Calculated properties

AgHg2Ga intermetallic (space group R3m) by DFT (PBEsol) => near-Fermi-level density of states (DOS, window half-width ≈ 0.2 eV) 0.291 states/eV per atom, average Fermi velocity 9.184 10⁵ m/s, G_H 12.59 GPa, polycrystalline Young's modulus (Hill) 35.58 GPa, C11 76.10 GPa, C12 59.81 GPa